DFT results

- C₁₈H₁₈Cl₂N₂O₂ (space group P1̄): r²SCAN+D3(BJ) (remark: doubtful) electron band mass 3.65 m_e
- BaSiO₃ (space group R3̄m), +1.5% biaxial strain in (0001), no Poisson relaxation: HSE06 electron band mass 0.39 m_e
- MgPb₅Se₆ (space group R32): HLE17 electron band mass 0.69 m_e
- NaHSe (space group Ama2): N12 electron band mass 0.32 m_e
- BeHgGeSe₄ (space group I4̄): r2SCAN electron band mass 0.14 m_e
- ordered Sn₀.₂₅Ge₀.₅Si₀.₂₅O₂ (space group Cmmm), +1.6% [010] uniaxial strain: mBJ electron band mass 0.32 m_e
- C₂₂H₂₄S₂ (space group P1̄), at p = 0.5 GPa: LDA (remark: doubtful) electron band mass 5.95 m_e
- Cd2HfZrN4 (space group P2/m): rev-vdW-DF2 electron band mass 0.22 m_e